Simulation summary

WZr2TiN4 (Pmm2)
functional: r²SCAN
N(E) within ~0.2 eV of E$_F$: 0.388 states/eV per atom

AuAlOSe (Cmme, No. 67)
functional: rev-vdW-DF2
remark: doubtful: it includes the strain energy of another functional's geometry
formation energy per atom: -1.04 eV/atom

In$_7$PAs$_6$ (R3m, No. 160), P = 2 GPa
functional: r²SCAN
remark: without LO-TO splitting
highest optical phonon frequency at Γ: 328 cm^-1

LaRh2Cu4 (I4/mmm)
functional: r²SCAN
bulk resistivity at room temperature: 42.9 μΩ·cm

Ni$_4$Pt$_2$Mn$_2$Fe (Immm, No. 71)
functional: r²SCAN
remark: not the ground state
net spin moment: 1.55 Bohr magnetons per atom

ZrNiO$_3$ (R$\bar{3}$, No. 148), (10$\bar{1}$0) in-plane biaxial strain of +1.5%, no out-of-plane cell relaxation
functional: rigid-ion Morse (force field)
energy relative to the unstrained structure: 5.634 meV/atom
mean in-plane stress (negative in compression): 4.904 GPa

Cd$_2$ZnMgTe$_3$Se (Cm, No. 8)
functional: GGA-PBEsol
hole eff. mass (directional harmonic avg.): 0.223 m0
Hill-averaged shear modulus G$_H$: 15.73 GPa
Young's modulus (Voigt–Reuss–Hill average): 42.12 GPa
highest Gamma-point phonon wavenumber of the calculated cell: 289.1 cm^-1
ΔE$_{mix}$ vs. Cm MgZnCd$_2$Te$_4$ and Cm MgZnCd$_2$Se$_4$: 11.12 meV/atom
Poisson's ratio from the Hill-averaged bulk and shear moduli: 0.339

TaCo2 (Cmmm)
functional: PET-OMat-S (machine-learned potential)
remark: without LO-TO splitting
highest optical phonon frequency at Γ: 263 cm^-1